We ran r²SCAN on IrOs2SbTe5 in No. 62 and found that its calculated band-gap energy is 0.28 eV. When CoSbS in Pbca is calculated with an optimally tuned hybrid (PBE-based, with a spin-orbit correction), the calculated energy difference ΔE_g between the smallest direct and fundamental band gaps using the optimally tuned (OT) hybrid is 0.02 eV. When Sr2AuTe in No. 166 is calculated with r2SCAN+rVV10, from the Fermi surface, the average plasma frequency is 2.60 eV. We ran Boltzmann equation in PET-OMat, on a structure that the potential relaxed and DFT didn't on Mg2MnSiO6 in R3 (temperature: 300) and found that its isotropic average of the lattice thermal conductivity κ_l at 300 K from MLP-based BTE calculations is 16.20 W/mK, its lattice thermal conductivity along the most conductive direction at 300 K from the Boltzmann transport equation with a machine-learned potential is 17.84 W/mK, its MLIP-BTE phonon thermal conductivity at 300 K, minimised over all directions is 12.93 W/mK, its ratio of maximum to minimum directional lattice thermal conductivity at 300 K from the Boltzmann transport equation with a machine learning interatomic potential is 1.38, its average isotopically pure lattice thermal conductivity at 300 K (BTE, machine-learning potential) is 16.41 W/mK and its mode-averaged relative phonon linewidth ⟨Γ/ω⟩ (MLFF + BTE, 300 K) is 1.02 %.